formula & symmetry & system & theory & unit-cell parameter a [Å] & cell length b [Å] & cell length c [Å] & density [g/cm3] & mean nearest-neighbour distance [Å] & minimum first-shell coordination distance d_min of Fe [Å] \\
\hline
Fe3Ga & Immm, orthorhombic & uniaxial strain ∥ [010]: +1% & r2SCAN & 3.042 & 4.066 & 7.945 & 8.018 & 2.474 & 2.452 \\